Ba3Al2O5Cl2 in I213; DFT (r2SCAN); electron density of states mass: 0.41 m_e; effective density of conduction states at 300 K: 6.5e+18 per cm³; distance to the next conduction band: 0.33 eV; hole mass: 18 m_e; hole density of states mass: 25 m_e; effective density of valence states at 300 K: 3.2e+21 per cm³
Cr2CN in Pmm2; DFT (r2SCAN); elastic constant (C44): 257 GPa; elastic constant (C55): 254 GPa; elastic constant (C66): 254 GPa
La3AgIn in Cmcm; DFT (r2SCAN); net moment: 0.03 μB per atom
La3Ag3Sb4 in I-43d; r2SCAN+rVV10; field gradient Vzz (La): 3.03 ×10²¹ V/m²; field gradient's asymmetry (La): 0.00; quadrupole coupling size (La): 15.1 MHz; highest NQR line (La): 3.23 MHz; field gradient Vzz (Ag): -2.58 ×10²¹ V/m²; field gradient's asymmetry (Ag): 0.00
C14H8AuFeN7 in C2/m; r2SCAN+rVV10; electrons per atom (filled shells, N 2p): 3.4; band centre from the valence band top (filled shells, N 2p): -5.43 eV; electrons per atom (filled shells, H 1s): 0.6; band centre from the valence band top (filled shells, H 1s): -6.94 eV
HfTi2InB in P4/mmm; DFT (r2SCAN); states at Fermi level with spin-orbit coupling: 0.28 per eV per atom
KMnTiCl6 in C2/c; hybrid DFT (HSE06); calculated band gap: 2.72 eV
Sc3Ga5O12 in Ia-3d; DFT (r2SCAN); electrons per atom (filled shells, Sc 3d): 1.1; band centre from the valence band top (filled shells, Sc 3d): -2.32 eV; electrons per atom (filled shells, Ga 4s): 0.5; band centre from the valence band top (filled shells, Ga 4s): -5.29 eV; electrons per atom (filled shells, Ga 4p): 0.7; band centre from the valence band top (filled shells, Ga 4p): -3.25 eV
Ra3Zr2S7 in I4/mmm; r2SCAN+rVV10; hole mass (in the ab plane): 1.9 m_e; hole mass (along c): 1.2 m_e
Pd3SnO6 in Cmmm; DFT (r2SCAN); largest spin moment within a sphere: 0.56 μB; best other order less best altermagnet: -18 meV per magnetic atom
SrAgAlF6 in P-31c; DFT (r2SCAN); hole mass (in the ab plane): 9.9 m_e; hole mass (along c): 10 m_e
MgCu2Zn10 in Fmmm; DFT (r2SCAN); absorption of a small sphere in water (400 to 700 nm): 8.8 μm²/μm³; absorption of a small sphere in water (700 to 1350 nm): 2.0 μm²/μm³
Na4In3AlSe8 in R-3m; DFT (r2SCAN); nearest neighbours (Al–Se): 2.64 Å; nearest neighbours (In–Se): 2.75 Å; nearest neighbours (Na–Se): 2.98 Å
Ba3PuTi2O9 in P-3m1; r2SCAN+U; electrons per atom (filled shells, Ba 5p): 5.9; band centre from the valence band top (filled shells, Ba 5p): -11.27 eV; electrons per atom (filled shells, Pu 6d): 1.6; band centre from the valence band top (filled shells, Pu 6d): -3.64 eV; electrons per atom (filled shells, Pu 5f): 4.8; band centre from the valence band top (filled shells, Pu 5f): -1.24 eV
ordered PtSe0.5S0.5 in P-4m2; DFT (r2SCAN); r2SCAN gap without the coupling: 0.53 eV
SrCoRuO5 in C2/c; r2SCAN+U; mean Bader charge (Sr): 1.66 e; mean Bader charge (Co): 1.61 e; mean Bader charge (Ru): 2.19 e; mean Bader charge (O): -1.09 e